Computed values

When a neutral Cu interstitial in GeSi9 (space group Cm) (30-atom cell, Si-rich) is calculated with MACE-MPA-0 (machine-learned potential), the formation enthalpy is 1.21 eV.
We ran PBE on HgZnSeS (space group R3m) and found that its computed energy band gap is 0.00 eV.
When InCuGa2O4 (space group P-6m2) is calculated with PBEsol, the unit cell dimension a is 2.981 Å and the unit-cell edge length c is 12.23 Å.
We ran PBEsol+D3 on the (11$\bar{2}$0) facet of MgZnNF (space group P$\bar{6}$m2) (3.5 Å film) and found that its valence band maximum below the vacuum level is 5.23 eV.